DFT results

Task: estimate the r2SCAN result for KMn2H7 (Cmmm).
Answer: cell volume per atom 9.4 Å³/atom